Computed values

crystal & symmetry & case & observed & functional & result \\
\hline
CaFeTi(PO$_{4}$)$_{3}$ & R3c, rhombohedral & - & - & HSE06 & computed smallest direct gap 4.07 eV; density 3.10 g/cm³; formation energy with respect to competing phases -5 meV/atom \\
Ba6Sr20MgO26 & I4mm & - & - & r2SCAN & formation energy per atom -2.81 eV per atom \\
WPt$_{2}$ & Immm, orthorhombic & neutral vacancy on the Pt sublattice & - & r2SCAN with the RPA's correction & V_Pt formation energy (RPA-corrected) 2.77 eV \\
Ba7Ca16CdBr48 & Cm & - & - & r2SCAN0 & density 3.48 g/cm³ \\
AlAs & - & - & smallest direct gap 3.02 eV (300 K) & r2SCAN & computed smallest direct gap 2.63 eV \\
Zr$_{7}$RhInAl & P4/mmm, tetragonal & - & - & PBEsol & bulk elastic modulus 114 GPa \\
Mg$_{2}$V$_{4}$B$_{9}$ & Cmcm, orthorhombic & - & - & r2SCAN & elongation of the equilibrium crystal shape 1.12; equilibrium crystal shape (ECS) flatness 1.18; weighted surface energy γ̄ (Wulff shape) 2.57 J/m^2; formation energy ΔE$_{f}$ for a 5 nm crystallite -0.341 eV per atom; equilibrium morphology sphericity 0.92 \\
Ni$_{14}$Pd$_{2}$B (211) & I4/mmm, tetragonal & - & - & r2SCAN & specific surface energy 2.12 J/m^2 \\
Ba8Hf3Sb4O24 & Pm-3m & - & - & r2SCAN & formation energy per atom -2.87 eV per atom \\
Zn$_{3}$N$_{2}$ & P$\bar{3}$m1, trigonal & - & - & r2SCAN & G 29 GPa; Young modulus 80 GPa \\
Sc$_{3}$Zr$_{2}$CN$_{4}$ & R$\bar{3}$m, rhombohedral & - & - & r2SCAN & G 174 GPa; Young modulus 414 GPa \\
Ca2Ni3 & R-3m & - & - & r2SCAN & density 3.81 g/cm³; formation energy with respect to competing phases 29 meV/atom; E$_{coh}$ 3.71 eV per atom; total density of states (TDOS) at E$_{F}$ 0.71 per eV per atom \\
TiNiPt$_{2}$ & P4/mmm, tetragonal & - & - & r2SCAN & density 14.83 g/cm³; formation energy with respect to competing phases -17 meV/atom; E$_{coh}$ 6.00 eV per atom; total density of states (TDOS) at E$_{F}$ 0.15 per eV per atom \\
Be$_{2}$SeS & I$\bar{4}$2d, tetragonal & - & - & HSE06 with spin-orbit coupling where it matters, averaged at 300 K, over all directions & average hole effective mass (HSE06) 0.71 m_e \\
Gd2Mo3O12 & P213 & - & Gd2Mo3O12 (phase not stated): density 4.6 g/cm³ & r2SCAN & density 3.40 g/cm³; formation energy with respect to competing phases 26 meV/atom; E$_{coh}$ 6.15 eV per atom \\
Ir7Al6Si8 & Im-3m & - & - & r2SCAN & bulk elastic modulus 192 GPa \\
HfTa$_{7}$Pt$_{8}$Ga$_{8}$ & F$\bar{4}$3m, cubic & - & - & r2SCAN & bulk elastic modulus 188 GPa \\
Rb2Ba3Sr8Te12 & R-3m & - & - & vdW-DF-cx & formation energy per atom -1.66 eV per atom \\
Pt$_{2}$Ge (112) & I4/mmm, tetragonal & - & - & r2SCAN & E$_{vac}$ − E$_{F}$ 5.02 eV \\
Hg$_{4}$CdTe$_{5}$ & P2$_{1}$, monoclinic & - & - & r2SCAN+rVV10 & bulk elastic modulus 23 GPa \\
NbPt$_{7}$B (100) & P4/mcc, tetragonal & - & - & LDA & specific surface energy 1.97 J/m^2 \\
NiAu$_{3}$Al$_{8}$ & Pm$\bar{3}$m, cubic & - & - & r2SCAN & density 6.92 g/cm³; formation energy with respect to competing phases 11 meV/atom; E$_{coh}$ 4.12 eV per atom; total density of states (TDOS) at E$_{F}$ 0.32 per eV per atom \\
CuAlSiTe$_{4}$ & I$\bar{4}$, tetragonal & - & CuAlSiTe4 (tetragonal): density 4.86 g/cm³ (calculated from X-ray cell) & r2SCAN+rVV10 & density 5.24 g/cm³; formation energy with respect to competing phases 1 meV/atom; E$_{coh}$ 3.51 eV per atom \\
Nb3Re2Sb2 & I4/mmm & (001) surface & - & r2SCAN & E$_{vac}$ − E$_{F}$ 4.57 eV \\
Mn$_{3}$Sc$_{2}$Te$_{3}$O$_{18}$ & R32, rhombohedral & - & - & r2SCAN+rVV10 & density 5.21 g/cm³; formation energy with respect to competing phases 47 meV/atom; E$_{coh}$ 4.93 eV per atom \\
WP$_{8}$O$_{12}$ & R$\bar{3}$m, rhombohedral & - & - & r2SCAN & G 27 GPa; Young modulus 63 GPa \\
Zr$_{2}$VAl$_{3}$ & Cmcm, orthorhombic & - & - & r2SCAN & highest magnetic moment on any atom 2.04 μB; μ$_{0M}$ 0.00 T; magnitude of the spin polarisation of the Fermi-level density of states 0.00 %; ferromagnetic stabilization energy relative to the lowest competing magnetic order -328 meV per magnetic atom \\
K$_{8}$Ba$_{7}$SnNb$_{8}$S$_{32}$ & Pm, monoclinic & - & - & HSEsol & magnetization M 0.00 Bohr magnetons per atom \\
Cs$_{3}$RbRa$_{4}$Bi$_{4}$Te$_{4}$O$_{24}$ & P$\bar{4}$2m, tetragonal & - & - & r2SCAN & average volume per atom 16.0 Å^3/atom \\
HgAsO$_{3}$I & P$\bar{1}$, triclinic & - & - & r2SCAN+rVV10 & magnetization M 0.00 Bohr magnetons per atom \\
NaScBi & I4/mmm, tetragonal & - & - & r2SCAN+rVV10 & bulk elastic modulus 32 GPa \\
Ti$_{9}$Hg$_{2}$C$_{6}$F$_{4}$ & P$\bar{3}$1m, trigonal & - & - & PBEsol & G 35 GPa; Young modulus 90 GPa \\